{"formula": "CsCaP", "sg": "P4/nmm, no. 129", "xc": "HSE06", "calculated smallest direct gap [eV]": 2.62}
{"formula": "Li3MgZrN3", "sg": "R3m", "xc": "HSE06", "calculated smallest direct gap [eV]": 3.13}
{"formula": "Sr2GaHf2N5", "sg": "P3m1, no. 156", "xc": "r2SCAN", "calculated smallest direct gap [eV]": 1.69}
{"formula": "β-lithium metatitanate", "experimental value": "density 3.42 g/cm³", "xc": "HSE06", "calculated smallest direct gap [eV]": 5.05, "calculated density [g/cm³]": 3.47, "E_hull (compound itself excluded from the hull) [meV per atom]": -49}
{"formula": "CaLu2Se4", "sg": "R-3m", "experimental value": "CaLu2Se4 (rhombohedral): density 6.1 g/cm³ (X-ray)", "xc": "HSE06+D3", "calculated smallest direct gap [eV]": 3.12, "calculated density [g/cm³]": 6.59, "E_hull (compound itself excluded from the hull) [meV per atom]": 58}
{"formula": "BiRe3O12", "sg": "P63/m, no. 176", "xc": "HSE06", "calculated smallest direct gap [eV]": 4.81}
{"formula": "KTlTe2", "sg": "R-3m, no. 166", "xc": "HSE06", "calculated smallest direct gap [eV]": 0.49}
{"formula": "TlCl", "sg": "Pm-3m", "experimental value": "smallest direct gap 3.42 eV", "xc": "HSE06", "calculated smallest direct gap [eV]": 2.78}